Calculated properties

the aqueous conversion of [Sc(H3SiO4)(H2O)5]²⁺ (octahedral, singlet, ligand bound by 1 O, protonated at O ×3) to [Sc(H3SiO4)(H2O)6]²⁺ (capped trigonal prismatic, singlet, ligand bound by 1 O, protonated at O ×3), balanced by liquid water; ligand, in any protonation state: silicate
functional: PBE0-D3(BJ)/SMD//B3LYP-D4 with no outer waters
remark: not checked against measurements
standard Gibbs free energy change at 25 °C: 15.7 kJ/mol

aqueous conversion of [Fe(C3H2O4)(OH)(H2O)3] (octahedral, sextet, ligand bound by 2 carboxyl O) to [Fe(C3H2O4)(OH)(H2O)2] (trigonal bipyramidal, sextet, ligand bound by 2 carboxyl O), balanced by liquid water; ligand, in any protonation state: malonate
functional: r2SCAN-D4/SMD//B3LYP-D4 with no outer waters
remark: not checked against measurements
standard Gibbs free energy change at 25 °C: 2.7 kJ/mol

conversion of singlet octahedral [Sb(OH)5(H2O)] to singlet trigonal bipyramidal [Sb(OH)5] in aqueous solution, equation balanced using liquid H2O
functional: PBE0-D3(BJ)/SMD//B3LYP-D4 with no outer waters
remark: not checked against measurements
standard Gibbs free energy change at 25 °C: 10.1 kJ/mol

the aqueous conversion of [Ru(C4H5NO4)(H2O)3]⁺ (octahedral, doublet, ligand bound by 1 amine N and 2 carboxyl O) to [Ru(C4H6NO4)(OH)(H2O)3]⁺ (octahedral, doublet, ligand bound by 1 amine N and 1 carboxyl O, protonated at carboxyl O), balanced by liquid water; ligand, in any protonation state: L-aspartate
functional: r2SCAN-D4/SMD//B3LYP-D4 with no outer waters
remark: not checked against measurements
standard Gibbs free energy change at 25 °C: 24.0 kJ/mol

aqueous conversion of [MoOF2(OH)(H2O)2] (distorted octahedral, doublet) to [MoOF2(OH)(H2O)] (trigonal bipyramidal, doublet), equation balanced using liquid H2O
functional: ωB97M-V/SMD//B3LYP-D4 with no outer waters
remark: not checked against measurements; a structure keeps a stray imaginary mode
standard Gibbs free energy change at 25 °C: 1.7 kJ/mol

aqueous conversion of [VOCl(OH)(H2O)3]⁺ (distorted octahedral, singlet) to [VOCl(OH)(H2O)2]⁺ (square pyramidal, singlet), equation balanced using liquid H2O
functional: PBE0-D3(BJ)/SMD//B3LYP-D4 with no outer waters
remark: not checked against measurements
standard Gibbs free energy change at 25 °C: 15.0 kJ/mol

aqueous conversion of [CoCl3(OH)(H2O)2]⁻ (octahedral, singlet) to [CoCl3(OH)(H2O)]⁻ (trigonal bipyramidal, quintet), equation balanced using liquid H2O
functional: ωB97M-V/SMD//B3LYP-D4 with 12 explicit outer waters and a learned potential's vibrations
remark: not checked against measurements; unsure by about 10 kJ/mol
standard Gibbs free energy change at 25 °C: 14.0 kJ/mol

aqueous conversion of [Cu(C4H5NO4)(H2O)3] (octahedral, doublet, ligand bound by 1 amine N and 2 carboxyl O) to [Cu(C4H5NO4)(H2O)] (square planar, doublet, ligand bound by 1 amine N and 2 carboxyl O), balanced by liquid water; ligand, in any protonation state: iminodiacetate
functional: LC-ωPBE-D3(BJ)/SMD//B3LYP-D4 with no outer waters
remark: not checked against measurements
standard Gibbs free energy change at 25 °C: -6.6 kJ/mol

aqueous conversion of [MoCl2(OH)3(H2O)]⁻ (distorted octahedral, triplet) to [MoOCl2(OH)(H2O)]⁻ (trigonal bipyramidal, singlet), equation balanced using liquid H2O
functional: PBE0-D3(BJ)/SMD//B3LYP-D4 with no outer waters
remark: not checked against measurements
standard Gibbs free energy change at 25 °C: 31.2 kJ/mol

aqueous conversion of [Ti(HCO3)(OH)3(H2O)2] (distorted octahedral, singlet, ligand bound by 1 O, protonated at O) to [TiO(HCO3)(OH)(H2O)2] (square pyramidal, singlet, ligand bound by 1 O, protonated at O), balanced by liquid water; ligand, in any protonation state: carbonate
functional: r2SCAN-D4/SMD//B3LYP-D4 with no outer waters
remark: not checked against measurements
standard Gibbs free energy change at 25 °C: 17.8 kJ/mol

aqueous conversion of [Ba(OH)(H2O)7]⁺ (distorted dodecahedral, singlet) to [Ba(OH)(H2O)6]⁺ (capped octahedral, singlet), equation balanced using liquid H2O
functional: PBE0-D3(BJ)/SMD//B3LYP-D4 with no outer waters
remark: not checked against measurements
standard Gibbs free energy change at 25 °C: -0.2 kJ/mol

conversion of singlet octahedral [ZnF(H2O)5]⁺ to singlet trigonal bipyramidal [ZnF(H2O)4]⁺ in aqueous solution, equation balanced using liquid H2O
functional: ωB97M-V/SMD//B3LYP-D4 with no outer waters
remark: not checked against measurements
standard Gibbs free energy change at 25 °C: 4.3 kJ/mol

aqueous conversion of [Hf(C4H4O6)(H2O)6]²⁺ (square antiprismatic, singlet, ligand bound by 1 alcohol O and 1 carboxyl O, protonated at alcohol O and carboxyl O) to [Hf(C4H4O6)(H2O)5]²⁺ (dodecahedral, singlet, ligand bound by 1 alcohol OH and 2 carboxyl O, protonated at alcohol O and coordinated alcohol O), balanced by liquid water; ligand, in any protonation state: L-tartrate
functional: ωB97M-V/SMD//B3LYP-D4 with no outer waters
remark: not checked against measurements
standard Gibbs free energy change at 25 °C: -0.6 kJ/mol

aqueous conversion of [NiCl4(H2O)2]²⁻ (octahedral, triplet) to [NiCl4(H2O)]²⁻ (square pyramidal, triplet), equation balanced using liquid H2O
functional: r2SCAN-D4/SMD//B3LYP-D4 with no outer waters
remark: not checked against measurements; a species may have a lower form
standard Gibbs free energy change at 25 °C: -2.3 kJ/mol

aqueous conversion of [Ce(C2H4NO2)2(H2O)5]⁺ (tricapped trigonal prismatic, doublet, ligand bound by 2 amine N and 2 carboxyl O) to [Ce(C2H4NO2)2(H2O)6]⁺ (capped square antiprismatic, doublet, ligand bound by 1 amine N and 2 carboxyl O), balanced by liquid water; ligand, in any protonation state: glycinate
functional: PBE0-D3(BJ)/SMD//B3LYP-D4 with no outer waters
remark: not checked against measurements
standard Gibbs free energy change at 25 °C: 8.0 kJ/mol

the aqueous conversion of [Hf(NO3)(OH)3(H2O)3] (capped octahedral, singlet, ligand bound by 1 O) to [Hf(NO3)(OH)3(H2O)2] (octahedral, singlet, ligand bound by 1 O), balanced by liquid water; ligand, in any protonation state: nitrate
functional: PBE0-D3(BJ)/SMD//B3LYP-D4 with no outer waters
remark: not checked against measurements
standard Gibbs free energy change at 25 °C: -26.0 kJ/mol

aqueous conversion of [Co(CHO2)(H2O)5]⁺ (octahedral, quartet, ligand bound by 1 carboxyl O) to [Co(CHO2)(H2O)4]⁺ (octahedral, quartet, ligand bound by 2 carboxyl O), balanced by liquid water; ligand, in any protonation state: formate
functional: ωB97M-V/SMD//B3LYP-D4 with no outer waters
remark: not checked against measurements
standard Gibbs free energy change at 25 °C: 3.0 kJ/mol

aqueous conversion of [Ru(SO4)(H2O)5]⁺ (octahedral, doublet, ligand bound by 1 sulfuryl O) to [Ru(HSO4)(OH)(H2O)4]⁺ (octahedral, doublet, ligand bound by 1 sulfuryl O, protonated at sulfuryl O), balanced by liquid water; ligand, in any protonation state: sulfate
functional: LC-ωPBE-D3(BJ)/SMD//B3LYP-D4 with no outer waters
remark: not checked against measurements
standard Gibbs free energy change at 25 °C: 10.2 kJ/mol

aqueous conversion of [Ni(C6H15NO3)(H2O)2]²⁺ (octahedral, triplet, ligand bound by 3 alcohol OH and 1 amine N, protonated at coordinated alcohol O ×3) to [Ni(C6H15NO3)(H2O)4]²⁺ (octahedral, triplet, ligand bound by 1 alcohol OH and 1 amine N, protonated at alcohol O ×2 and coordinated alcohol O), balanced by liquid water; ligand, in any protonation state: triethanolamine
functional: ωB97M-V/SMD//B3LYP-D4 with no outer waters
remark: not checked against measurements
standard Gibbs free energy change at 25 °C: 36.9 kJ/mol

the aqueous conversion of [B(HO2)(OH)3]⁻ (tetrahedral, singlet, ligand bound by 1 O, protonated at O) to [B(O2)(OH)2]⁻ (tetrahedral, singlet, ligand bound by 2 O), balanced by liquid water; ligand, in any protonation state: peroxide
functional: LC-ωPBE-D3(BJ)/SMD//B3LYP-D4 with no outer waters
remark: not checked against measurements
standard Gibbs free energy change at 25 °C: 15.2 kJ/mol

aqueous conversion of [Bi(C6H5O7)(H2O)4] (distorted capped trigonal prismatic, singlet, ligand bound by 1 alcohol O and 2 carboxyl O, protonated at carboxyl O) to [Bi(C6H5O7)(H2O)2] (square pyramidal, singlet, ligand bound by 1 alcohol O and 2 carboxyl O, protonated at carboxyl O), balanced by liquid water; ligand, in any protonation state: citrate
functional: r2SCAN-D4/SMD//B3LYP-D4 with no outer waters
remark: not checked against measurements
standard Gibbs free energy change at 25 °C: -2.7 kJ/mol

aqueous conversion of [Sc(NO3)(H2O)5]²⁺ (pentagonal bipyramidal, singlet, ligand bound by 2 O) to [Sc(NO3)(H2O)7]²⁺ (square antiprismatic, singlet, ligand bound by 1 O), balanced by liquid water; ligand, in any protonation state: nitrate
functional: ωB97M-V/SMD//B3LYP-D4 with no outer waters
remark: not checked against measurements
standard Gibbs free energy change at 25 °C: 29.8 kJ/mol

aqueous conversion of [Ru(C2O4)(H2O)4] (octahedral, singlet, ligand bound by 2 carboxyl O) to [Ru(C2O4)(H2O)5] (octahedral, singlet, ligand bound by 1 carboxyl O), balanced by liquid water; ligand, in any protonation state: oxalate
functional: ωB97M-V/SMD//B3LYP-D4 with no outer waters
remark: not checked against measurements
standard Gibbs free energy change at 25 °C: 33.3 kJ/mol

aqueous conversion of [HfCl3(H2O)5]⁺ (dodecahedral, singlet) to [HfCl3(H2O)4]⁺ (pentagonal bipyramidal, singlet), equation balanced using liquid H2O
functional: r2SCAN-D4/SMD//B3LYP-D4 with no outer waters
remark: not checked against measurements
standard Gibbs free energy change at 25 °C: -16.7 kJ/mol

the aqueous conversion of [ZrBr(OH)3(H2O)2] (distorted octahedral, singlet) to [ZrBr(OH)3(H2O)3] (pentagonal bipyramidal, singlet), balanced by liquid water
functional: LC-ωPBE-D3(BJ)/SMD//B3LYP-D4 with no outer waters
remark: not checked against measurements
standard Gibbs free energy change at 25 °C: 45.7 kJ/mol

the aqueous conversion of [GaCl2(OH)(H2O)2] (trigonal bipyramidal, singlet) to [GaCl2(OH)(H2O)3] (octahedral, singlet), balanced by liquid water
functional: ωB97M-V/SMD//B3LYP-D4 with no outer waters
remark: not checked against measurements
standard Gibbs free energy change at 25 °C: 16.6 kJ/mol

aqueous conversion of [TiF3(H2O)3] (octahedral, doublet) to [TiF3(H2O)2] (trigonal bipyramidal, doublet), equation balanced using liquid H2O
functional: LC-ωPBE-D3(BJ)/SMD//B3LYP-D4 with no outer waters
remark: not checked against measurements
standard Gibbs free energy change at 25 °C: 12.4 kJ/mol

the aqueous conversion of [Cu(C10H12N2O8)]²⁻ (octahedral, doublet, ligand bound by 2 amine N and 4 carboxyl O) to [Cu(C10H12N2O8)(H2O)]²⁻ (octahedral, doublet, ligand bound by 2 amine N and 3 carboxyl O), balanced by liquid water; ligand, in any protonation state: ethylenediaminetetraacetate
functional: ωB97M-V/SMD//B3LYP-D4 with 12 explicit outer waters and a learned potential's vibrations
remark: not checked against measurements; unsure by about 10 kJ/mol
standard Gibbs free energy change at 25 °C: 13.0 kJ/mol

aqueous conversion of [TaO(C2HO4)(C2O4)(H2O)2] (pentagonal bipyramidal, singlet, ligand bound by 4 carboxyl O, protonated at carboxyl O) to [Ta(C2O4)2(OH)(H2O)2] (pentagonal bipyramidal, singlet, ligand bound by 4 carboxyl O), balanced by liquid water; ligand, in any protonation state: oxalate
functional: LC-ωPBE-D3(BJ)/SMD//B3LYP-D4 with no outer waters
remark: not checked against measurements
standard Gibbs free energy change at 25 °C: -7.7 kJ/mol

the aqueous conversion of [TiO(H3SiO4)2(H2O)3] (distorted octahedral, singlet, ligand bound by 2 O, protonated at O ×6) to [Ti(H3SiO4)2(OH)2(H2O)] (trigonal bipyramidal, singlet, ligand bound by 2 O, protonated at O ×6), balanced by liquid water; ligand, in any protonation state: silicate
functional: PBE0-D3(BJ)/SMD//B3LYP-D4 with no outer waters
remark: not checked against measurements
standard Gibbs free energy change at 25 °C: -20.1 kJ/mol

aqueous conversion of [Cu(C6H15NO3)(H2O)]⁺ (roughly tetrahedral, singlet, ligand bound by 2 alcohol OH and 1 amine N, protonated at alcohol O and coordinated alcohol O ×2) to [Cu(C6H15NO3)(H2O)2]⁺ (tetrahedral, singlet, ligand bound by 1 alcohol OH and 1 amine N, protonated at alcohol O ×2 and coordinated alcohol O), balanced by liquid water; ligand, in any protonation state: triethanolamine
functional: r2SCAN-D4/SMD//B3LYP-D4 with no outer waters
remark: not checked against measurements
standard Gibbs free energy change at 25 °C: 20.9 kJ/mol

aqueous conversion of [Cu(C2H6O7P2)(H2O)]⁻ (distorted T-shaped, singlet, ligand bound by 2 phosphoryl O, protonated at alcohol O and phosphoryl O ×2) to [Cu(C2H6O7P2)(H2O)2]⁻ (T-shaped, singlet, ligand bound by 1 phosphoryl O, protonated at alcohol O and phosphoryl O ×2), balanced by liquid water; ligand, in any protonation state: 1-hydroxyethane-1,1-diphosphonate
functional: r2SCAN-D4/SMD//B3LYP-D4 with no outer waters
remark: not checked against measurements
standard Gibbs free energy change at 25 °C: 9.9 kJ/mol